phosphorus-doped germanium (Fd-3m) with a substitutional dopant concentration of 2.0×10²⁰ cm⁻³ (0.463 at.%), periodically repeated neutral impurity with -43m point symmetry, at the pure host's r2SCAN lattice constants / r2SCAN meta-GGA (remark: not checked against measurements) / average P nearest-neighbor distance: 2.429 Å / off-site displacement of the phosphorus atom: 0.00 Å / ⟨d_NN⟩ of the replaced atom in the pure host: 2.458 Å
cubic SiC (3C, F-43m) doped with 7.6×10²⁰ cm⁻³ P (1.56% of the C sites), periodically repeated neutral impurity with -43m point symmetry, at the pure host's r2SCAN lattice constants / r2SCAN meta-GGA (remark: not checked against measurements) / average P nearest-neighbor distance: 2.142 Å / off-site displacement of the phosphorus atom: 0.00 Å / ⟨d_NN⟩ of the replaced atom in the pure host: 1.887 Å
SiGe (F-43m) at a substitutional P doping level of 7.3×10²⁰ cm⁻³ (Ge-site dopant fraction x = 3.12%), chemically ordered alloy, ordered neutral dopants, lattice constants fixed at pristine r2SCAN values, dopant site symmetry -43m / r2SCAN meta-GGA (remark: not checked against measurements) / average P nearest-neighbor distance: 2.357 Å / off-site displacement of the phosphorus atom: 0.00 Å / ⟨d_NN⟩ of the replaced atom in the pure host: 2.402 Å
SiGe (F-43m) with P on 3.7% of the Si sites (8.7×10²⁰ cm⁻³), ordered alloy, periodic array of neutral dopants, at the undoped r2SCAN lattice, site symmetry -43m / r2SCAN meta-GGA (remark: not checked against measurements) / average P nearest-neighbor distance: 2.422 Å / off-site displacement of the phosphorus atom: 0.00 Å / ⟨d_NN⟩ of the replaced atom in the pure host: 2.402 Å